HISS predicts that oxygen interstitial in a-In2O3 (at the position where it settles into a peroxide moiety at charge 0, one O bridging In atoms at 2.12 and 2.20 Å, the other bridging In atoms at 2.17 and 2.21 Å) (remark: a learned potential made the glass; not checked against measurements, and a related check on crystals missed; one site in one model; includes a lasting rearrangement of the glass) has a (0/-2) transition level below the conduction band of 0.91 eV and a (0/-2) transition level above the valence band of 2.09 eV.
r2SCAN+rVV10 gives the reaction Si-Si + HBr → Si-Br + H-Si of one molecule with one Si-Si bond in a-SiC:H (42 at.% H, Si40C44H60) (one typical scissile bond of 2.31 Å, first coordination shell of the attacked Si: 1 H, 2 C, 1 Si, of the leaving Si: 2 C, 2 Si at 103°, 113° and 114° from the bond) (remark: barely checked against measurements; the glass is a bond-switching model; other bonds change too; probably about 0.2 eV too low, to judge by coupled cluster on molecules; the highest of 2 saddles) a TS energy (relative to the isolated molecule and bare glass) of 1.75 eV and a barrier height from the molecule's lowest-energy configuration adjacent to the bond of 1.38 eV.
HSE gives Sc_Hf-C_O in monoclinic HfO2 (P2_1/c) (charge +1, spin 1, on the O site with 3 Hf at a mean 2.08 Å, about C1 symmetry, nucleus: O with 4 Hf at 2.11 to 2.26 Å, 2.56 Å from the atom with the most spin) (remark: the ground state is unsure) an oxygen-17 hyperfine interaction tensor eigenvalue closest to zero of -5.39 MHz, a ¹⁷O HFC principal value Aii (second largest in magnitude) of -5.47 MHz, an oxygen-17 hyperfine interaction tensor eigenvalue farthest from zero of -12.0 MHz and a core-polarization contribution to the ¹⁷O isotropic hyperfine coupling constant of 1.34 MHz.
r²SCAN gives Zn at the Σ7 (0001) twist grain boundary in hcp Ru (one solute atom per 1.33 nm²) (remark: only its sign was checked against measurements) a solute-induced change in the work of separation per solute atom in the Rice-Wang model, lowest-energy site on either fracture surface (negative = embrittling) of -0.69 eV and a change in the Griffith work of interfacial separation due to the solute (most stable site on either fracture surface) of -0.08 J/m^2.